GaAlBSb3 (Cm, no. 8) by HSE06 → a 4.091 Å, cell length b 5.912 Å, c 7.159 Å, mass per unit volume 5.240 g cm⁻³, mean nearest-neighbour distance 2.413 Å